Calculated properties

RuCoSi3 (space group P-4c2) / DFT (PBE) / magnetic moment: 0.0 μB/atom
NaFeAs (space group P4/nmm), (001) in-plane biaxial strain of +2.4%, no out-of-plane cell relaxation / DFT (PBEsol) / density of states within about 0.2 eV of the Fermi level: 0.477 states/eV per atom / energy relative to the unstrained cell: 8.828 meV/atom / mean in-plane stress, positive in tension: 3.569 GPa
BaSrTi2O6 (space group Pm) / rigid-ion Morse (force field) (remark: doubtful) / volume: 12 Å³/atom
β-Mg3As2 (space group P-3m1), +1% equibiaxial strain in (10-10) / DFT (PBE) / hole mass (harmonic mean over directions): 0.172 m_e
Li3SrAlTe4 (space group P-43m), -2% equibiaxial strain in (001) / DFT (PBE) / volume: 31 Å³/atom
Li4ZrS3O (space group Cmc21), +1.6% uniaxial strain along [100], other dimensions held / DFT (PBE) / calculated smallest direct gap: 2.640 eV
HfSiCSn (space group Pmm2) / MACE-MPA-0 (machine-learned potential) / lowest optical phonon at the zone centre (negative if imaginary): 50.91 cm⁻¹
MoAs (space group P63/mmc) / DFT (PBE) / density of states within about 0.2 eV of the Fermi level: 0.503 states/eV per atom
ordered Na0.5Li0.5Ta0.5Nb0.5O3 (space group R3), +3% equibiaxial strain in (11-20) / revPBE / calculated smallest direct gap: 2.972 eV
SrAg4PbO4 (space group C2), -1.5% biaxial strain in the (010) plane / MACE-MPA-0 (machine-learned potential) / energy relative to the unstrained cell: 1.983 meV/atom / mean in-plane stress, positive in tension: -1.103 GPa
In2O3 (space group C2/m) / r2SCAN+D4 / formation energy: -1.8 eV/atom [measured: In2O3 (Ia-3): formation enthalpy -221.3 kcal/mol (298 K)]
La2MnSnO6 (space group C2/m) / AM05 (remark: doubtful) / hole mass (harmonic mean over directions): 1.168 m_e
PbPd3S4 (space group Pmmm) / DFT (PBE) / formation energy: -0.3 eV/atom
NiAg2Cu4 (space group I4mm), -3% equibiaxial strain in (001) / vdW-DF-C09 / density of states within about 0.2 eV of the Fermi level: 0.359 states/eV per atom
TaPtSe4 (space group P2/m), external pressure of 2 GPa / vdW-DF / density of states within about 0.2 eV of the Fermi level: 0.587 states/eV per atom
ordered Hf0.5Zr0.5 (space group P-6m2), -1.5% equibiaxial strain in (0001) / DFT (r2SCAN) / strain normal to the (0001) plane: 1.004 %